{"compound": "restructured clean monoclinic HfO2(001) slab", "system": "one impact of a neutral 25 eV Ar atom, θ_i = 0°, b = 1.65 Å from O at −0.1 Å and 1.17 Å from O at −1.7 Å relative to the top, T_slab = 0 K, depth positive below the host's top atom and negative above", "method": "r²SCAN molecular dynamics", "remark": "one trajectory, not a mean", "distance from the projectile to its nearest atom (at 34.6 fs) [Å]": 1.82, "distance from the projectile to its nearest atom (at 40.8 fs) [Å]": 2.02, "distance from the projectile to its nearest atom (at 85.1 fs) [Å]": 2.21, "distance from the projectile to its nearest atom (at 143.1 fs) [Å]": 2.54, "distance from the projectile to its nearest atom (at 185.1 fs) [Å]": 3.00, "distance from the projectile to its nearest atom (at 242.1 fs) [Å]": 3.84}
{"compound": "bare Si(100)-p(2×2) surface with asymmetric dimers", "system": "one impact of a neutral 75 eV Ar atom, perpendicular impact on a slab at 0 K, lateral offsets of 1.79 Å from an uppermost Si and 0.84 Å from Si lying 1.4 Å below the top, depth positive below the highest host atom", "method": "r²SCAN molecular dynamics", "remark": "one trajectory, not a mean", "distance from the projectile to its nearest atom (at 0.7 fs) [Å]": 3.77, "distance from the projectile to its nearest atom (at 4.1 fs) [Å]": 3.21, "distance from the projectile to its nearest atom (at 7.5 fs) [Å]": 2.70, "distance from the projectile to its nearest atom (at 11 fs) [Å]": 2.27, "distance from the projectile to its nearest atom (at 14.4 fs) [Å]": 1.98, "distance from the projectile to its nearest atom (at 18 fs) [Å]": 1.77}
{"compound": "clean (0001) surface of ruthenium", "system": "one impact of a neutral 75 eV Ar atom, perpendicular incidence, nominal impact point 0.1 Å from the midpoint of the top layer's widest interatomic gap, incidence axis 1.46 and 1.58 Å from Ru atoms in that layer, T_s = 0 K, depth zero at the host's topmost atom and increasing into the bulk", "method": "r²SCAN molecular dynamics", "remark": "one trajectory, not a mean", "distance from the projectile to its nearest atom (at 112.4 fs) [Å]": 4.16}
{"compound": "uncovered TiN(100) substrate", "system": "one impact of a neutral 5 eV Cl atom, incidence angle 0° from the normal, aimed 0.1 Å from the highest Ti, line passing an Ti (depth 0.2 Å) at 0.10 Å and an N (depth 2.2 Å) at 0.10 Å, 0 K, depths below the host's topmost atom, negative if above", "method": "r²SCAN molecular dynamics", "remark": "one trajectory, not a mean", "distance from the projectile to its nearest atom (at 1.3 fs) [Å]": 3.54, "distance from the projectile to its nearest atom (at 10.8 fs) [Å]": 2.89, "distance from the projectile to its nearest atom (at 20 fs) [Å]": 2.20, "distance from the projectile to its nearest atom (at 31.2 fs) [Å]": 1.65, "distance from the projectile to its nearest atom (at 39.2 fs) [Å]": 2.02, "distance from the projectile to its nearest atom (at 57 fs) [Å]": 3.07}
{"compound": "GaN(0001) covered with ¾ Cl per top-layer Ga", "system": "one impact of a neutral 25 eV Kr atom, normal incidence, impact parameters 1.42 Å to Cl (1.8 Å above the surface) and 0.16 Å to Ga (0.1 Å below), slab at 0 K, depth measured from the topmost host atom, positive inward", "method": "r²SCAN molecular dynamics", "remark": "one trajectory, not a mean", "distance from the projectile to its nearest atom (at 66.5 fs) [Å]": 1.88, "distance from the projectile to its nearest atom (at 145.1 fs) [Å]": 2.86, "distance from the projectile to its nearest atom (at 209.7 fs) [Å]": 2.74, "distance from the projectile to its nearest atom (at 285.5 fs) [Å]": 3.18, "distance from the projectile to its nearest atom (at 330.4 fs) [Å]": 4.16}
{"compound": "β-Si3N4(0001) with 6.0 NH2 and 6.0 NH per nm², after adding 5.3 HCl per nm²", "system": "one impact of a neutral 25 eV Ar atom, incident along the normal, on a line that passes 1.56 Å from Cl 2.5 Å above the top and 0.60 Å from H 0.7 Å above the top, slab at 0 K, depths below the host's highest atom, negative above it", "method": "r²SCAN molecular dynamics", "remark": "one trajectory, not a mean", "distance from the projectile to its nearest atom (at 1.2 fs) [Å]": 3.67, "distance from the projectile to its nearest atom (at 7.1 fs) [Å]": 3.09, "distance from the projectile to its nearest atom (at 13 fs) [Å]": 2.56, "distance from the projectile to its nearest atom (at 19 fs) [Å]": 2.15, "distance from the projectile to its nearest atom (at 25.3 fs) [Å]": 2.02, "distance from the projectile to its nearest atom (at 32.1 fs) [Å]": 2.28}
{"compound": "bare amorphous InGaZnO4", "system": "one impact of a neutral 5 eV F atom, incident along the normal, aimed at a point 0.1 Å from the highest In atom, on a line that passes 1.69 Å from O at the top and 0.10 Å from In 1.2 Å below the top, slab at 0 K, depths below the host's highest atom, negative above it", "method": "r²SCAN molecular dynamics", "remark": "one trajectory, not a mean; a learned potential made the glass", "distance from the projectile to its nearest atom (at 1.2 fs) [Å]": 2.99, "distance from the projectile to its nearest atom (at 9.8 fs) [Å]": 2.49, "distance from the projectile to its nearest atom (at 18.1 fs) [Å]": 2.05, "distance from the projectile to its nearest atom (at 26.3 fs) [Å]": 1.76, "distance from the projectile to its nearest atom (at 31.4 fs) [Å]": 1.55, "distance from the projectile to its nearest atom (at 42.1 fs) [Å]": 2.09}
{"compound": "clean (110) surface of molybdenum", "system": "one impact of a neutral 75 eV Ar atom, perpendicular incidence, nominal impact point 0.1 Å from the midpoint of the top layer's widest interatomic gap, incidence axis 1.56 and 1.72 Å from Mo atoms in that layer, T_s = 0 K, depth zero at the host's topmost atom and increasing into the bulk", "method": "r²SCAN molecular dynamics", "remark": "one trajectory, not a mean", "distance from the projectile to its nearest atom (at 22.1 fs) [Å]": 1.67, "distance from the projectile to its nearest atom (at 26.4 fs) [Å]": 1.61, "distance from the projectile to its nearest atom (at 30.4 fs) [Å]": 1.31, "distance from the projectile to its nearest atom (at 68.8 fs) [Å]": 2.51, "distance from the projectile to its nearest atom (at 163.4 fs) [Å]": 2.57, "distance from the projectile to its nearest atom (at 225.9 fs) [Å]": 3.10}
{"compound": "bare Ge(100)-p(2×2) surface with asymmetric dimers", "system": "one impact of a neutral 15 eV Ar atom, incident along the normal, aimed at a point 0.1 Å from the middle of the widest gap between the top atoms, on a line that passes 1.88 Å from Ge 1.6 Å below the top and 0.26 Å from Ge 3.0 Å below the top, slab at 0 K, depth below the host's uppermost atom (above it counts as negative)", "method": "r²SCAN molecular dynamics", "remark": "one trajectory, not a mean", "distance from the projectile to its nearest atom (at 49.8 fs) [Å]": 1.81, "distance from the projectile to its nearest atom (at 67.3 fs) [Å]": 2.39, "distance from the projectile to its nearest atom (at 106.3 fs) [Å]": 2.88, "distance from the projectile to its nearest atom (at 124.3 fs) [Å]": 3.06, "distance from the projectile to its nearest atom (at 142.3 fs) [Å]": 3.39, "distance from the projectile to its nearest atom (at 178.3 fs) [Å]": 4.16}
{"compound": "uncovered MgO(100) substrate", "system": "one impact of a neutral 25 eV Ar atom, incident along the normal, aimed at a point 0.1 Å from the middle of the widest gap between the top atoms, on a line that passes 1.40 Å from O at the top and 1.45 Å from Mg at the top, slab at 0 K, depths below the host's highest atom, negative above it", "method": "r²SCAN molecular dynamics", "remark": "one trajectory, not a mean", "distance from the projectile to its nearest atom (at 37.1 fs) [Å]": 1.92, "distance from the projectile to its nearest atom (at 80 fs) [Å]": 2.42, "distance from the projectile to its nearest atom (at 129.6 fs) [Å]": 2.21, "distance from the projectile to its nearest atom (at 149.4 fs) [Å]": 2.91, "distance from the projectile to its nearest atom (at 158.6 fs) [Å]": 3.27, "distance from the projectile to its nearest atom (at 176.8 fs) [Å]": 4.18}
{"compound": "free monolayer of h-BN", "system": "one impact of a neutral 25 eV F atom, incident along the normal, on a line that passes 0.71 Å from B at the top and 0.73 Å from N at the top, slab at 0 K, depths below the host's highest atom, negative above it", "method": "r²SCAN molecular dynamics", "remark": "one trajectory, not a mean", "distance from the projectile to its nearest atom (at 49.5 fs) [Å]": 1.95, "distance from the projectile to its nearest atom (at 76.5 fs) [Å]": 1.38, "distance from the projectile to its nearest atom (at 134.2 fs) [Å]": 1.69, "distance from the projectile to its nearest atom (at 226.3 fs) [Å]": 1.31, "distance from the projectile to its nearest atom (at 303.9 fs) [Å]": 1.70, "distance from the projectile to its nearest atom (at 416.8 fs) [Å]": 1.59}